DFT results

Compound; Symmetry; Method; Result
CaRhZn; Imma; r2SCAN; "V_zz(Zn) -7.82 ×10²¹ V/m²; asymmetry parameter η of the Zn EFG tensor 0.97; abs(C_Q) for Zn 23.1 MHz; highest-frequency Zn NQR line 6.13 MHz"
Ti₅MnAl₂; I4/mmm; r2SCAN; "real permittivity ε′ at 633 nm 5.2; optical dielectric constant (imaginary part, 633 nm) 27"
antimony pentachloride; P2₁/c; r2SCAN+rVV10; "ΔE_hull 0.0 meV per atom; cohesive energy per atom 2.47 eV/atom; volumetric mass density 3.07 g/cc; E_form (SOC) -0.902 eV/atom"
ScAsS; Pnma; r2SCAN shifted to the HSE06 gap; "calculated onset–gap separation (E_onset − E_gap) 0.66 eV; threshold energy for direct absorption of 10 per micrometer 1.67 eV; absorption coefficient at 589 nm from direct transitions 24 per μm; ideal solar conversion efficiency of a 0.5 micron thick PV cell without phonon-assisted absorption 9.2 %"
LaRhZnIn3; Pmma; r2SCAN; "real permittivity ε′ at 633 nm -0.68; optical dielectric constant (imaginary part, 633 nm) 29"
Zn₂InSbO₆; C2/c; r2SCAN; V/N 13.4 Å³ per atom
CuAu I; -; r2SCAN; "interband contribution to ε_2 at 3 eV 7.1; interband contribution to ε_2 at 5 eV 4.7"
Cs₂PbHgO₄; C2; r2SCAN; V/N 22.0 Å³ per atom
Cs₃BiSb₂O₆; P3̄m1; r2SCAN; "first-neighbor distance r(Sb–O) 1.95 angstrom; first-neighbor distance r(Bi–O) 2.38 angstrom; first-neighbor distance r(Cs–O) 3.17 angstrom"
BaCaGa₂Si₂; P6₃/mmc; r2SCAN; "Si 3p electron count per atom (filled states) 3.3; silicon 3p band centre (filled states only, Fermi level at zero) -3.05 eV"
MgCdGe₂O₆; C2/c; r2SCAN; "electron effective mass at 5° from the c axis 0.32 m_e; conduction-band effective mass along b 0.33 m_e; electron effective mass m* along a direction tilted 5° from the reciprocal axis a* 0.34 m_e"
Dy₂Tl; Pmmn; r2SCAN; "single-crystal elastic constant C44 32.4 GPa; single-crystal elastic constant C55 16.7 GPa; single-crystal elastic constant C66 37.7 GPa"
La₂YSb₃; P3̄m1; r2SCAN+rVV10; "N_5d(E_F) of La in states/(eV·La atom) 0.098; N_4f(E_F) of La in states/(eV·La atom) 0.024; N_4d(E_F) of Y in states/(eV·Y atom) 0.082; N_5s(E_F) of Sb in states/(eV·Sb atom) 0.00; N_5p(E_F) of Sb in states/(eV·Sb atom) 0.077"
K14In4O13; P21/c; r2SCAN; V/N 20.6 Å³ per atom
DySe; Fm-3m; r2SCAN; mean imaginary part of the interband dielectric function from 800 to 2500 nm 2.1
MgZn₇Se₈; F4̄3m; HSE06; calculated energy band gap 2.49 eV
Tl₂MnHf₂S₆; C2/m; r2SCAN; "calculated E_g (direct) 1.55 eV; calculated fundamental gap including spin–orbit effects 1.45 eV"
Cs2CuAmCl6; Fm-3m; r2SCAN+rVV10; "abs(m_spin) on Cu (SOC) 0.17 μB; abs(m_spin) on Am (SOC) 5.72 μB; total m_s (with SOC) 5.84 μB per formula unit"
Sc₄Pt₃Sn; R3̄m; r2SCAN; "first-neighbor distance r(Sc–Pt) 2.73 angstrom; first-neighbor distance r(Sc–Sn) 2.96 angstrom"
Ta4CoP; I422; r2SCAN; D(E_F) 0.32 per eV per atom
PbTeF₆; P2₁/c; r2SCAN; "V_zz(Pb) -14.8 ×10²¹ V/m²; asymmetry parameter η of the Pb EFG tensor 0.77; V_zz(Te) -37.3 ×10²¹ V/m²; asymmetry parameter η of the Te EFG tensor 0.06"
Na₂NpO₂F₄; C2/m; r2SCAN; formation enthalpy -3.10 eV/atom
C₁₂H₁₆OSe₂; P1̄; r2SCAN+rVV10 shifted to the HSE06 gap; "threshold energy for direct absorption of 1 per micrometer 4.19 eV; calculated onset–gap separation (E_onset − E_gap) 0.32 eV; threshold energy for direct absorption of 10 per micrometer 4.79 eV; absorption coefficient at 589 nm from direct transitions 0.00 per μm; ideal solar conversion efficiency of a 0.5 micron thick PV cell without phonon-assisted absorption 0.0 %"
KSnVCl6; P312; r2SCAN+U+rVV10; electron effective mass 4.60 m_e